DFT results

formula & symmetry & case & method & remark & result \\
\hline
GaLiCs₂F₆ & Fm3̄m & - & PBEsol & doubtful: the cell is unstable against strain in DFT & C11 33.40 GPa; C12 45.23 GPa; C44 32.57 GPa \\
InAu₄Pt & P6̄m2 & - & MACE-MPA-0 (machine-learned potential) & - & C11 157.1 GPa; C12 148.1 GPa; C13 85.00 GPa; C33 217.5 GPa; C44 -0.68 GPa \\
CdHf & P4/nmm & at the lattice parameters of HfAg & SevenNet-l3i5 (machine-learned potential) & - & C11 137.7 GPa; C12 139.4 GPa; C13 147.5 GPa; C33 169.0 GPa; C44 67.58 GPa \\
SbGaN₂ & P3̄m1 & at the lattice parameters of AlGaN₂ & SevenNet-l3i5 (machine-learned potential) & - & C11 226.1 GPa; C12 212.3 GPa; C13 289.5 GPa; C33 440.8 GPa; C44 143.4 GPa \\
TaCs₂I₆ & P3̄m1 & - & MACE-MPA-0 (machine-learned potential) & - & C11 16.38 GPa; C12 7.52 GPa; C13 2.05 GPa; C33 5.36 GPa; C44 -0.79 GPa \\
SrInAlF6 & P312 & on the lattice of CaInAlF6 & PET-MAD-S 1.6 (machine-learned potential) & - & C11 62.81 GPa; C12 80.08 GPa; C13 35.55 GPa; C33 40.87 GPa; C44 10.30 GPa \\
Sc₂Ca₃O₆ & I4/mmm & at the lattice parameters of Ca₃Ga₂O₆ & PBEsol & - & C11 193.6 GPa; C12 240.8 GPa; C13 127.4 GPa; C33 242.6 GPa; C44 37.29 GPa \\
B2 RuNb & Pm3̄m & - & PET-OMat-S (machine-learned potential) & doubtful: the cell is unstable against strain in DFT & C11 200.8 GPa; C12 236.7 GPa; C44 57.11 GPa \\
CsBrF₆ & R3̄m & - & AM05 & - & C11 23.07 GPa; C12 10.92 GPa; C13 4.69 GPa; C33 23.58 GPa; C44 -5.28 GPa \\
Na2Zn2BiAs & P-4m2 & - & r²SCAN & doubtful: the cell is unstable against strain in DFT & C11 60.55 GPa; C12 35.31 GPa; C13 23.89 GPa; C33 73.94 GPa; C44 -25.40 GPa \\
Mn₂PdCo₅ & R3m & - & SevenNet-l3i5 (machine-learned potential) & - & C11 372.0 GPa; C12 246.7 GPa; C13 83.28 GPa; C33 346.6 GPa; C44 -52.00 GPa \\
GaBiAg₂S₄ & I4̄2m & - & MACE-MPA-0 (machine-learned potential) & doubtful: the cell is unstable against strain in DFT & C11 62.66 GPa; C12 47.88 GPa; C13 39.22 GPa; C33 48.12 GPa; C44 12.85 GPa \\
Mo2Cr3 & I4/mmm & - & SevenNet-0 (machine-learned potential) & - & C11 303.5 GPa; C12 214.1 GPa; C13 196.5 GPa; C33 263.8 GPa; C44 -13.51 GPa \\
CaZnSe2 & I-42d & - & PBEsol & doubtful: the cell is unstable against strain in DFT & C11 109.7 GPa; C12 51.43 GPa; C13 33.49 GPa; C33 26.41 GPa; C44 10.96 GPa \\
AlIr₂Nb & Fm3̄m & - & PET-OMAD-S (machine-learned potential) & - & C11 22.53 GPa; C12 342.8 GPa; C44 -58.00 GPa \\
PtNiCoTa & F4̄3m & - & EAM (force field) & doubtful: the cell is unstable against strain in DFT & C11 157.1 GPa; C12 176.6 GPa; C44 77.49 GPa \\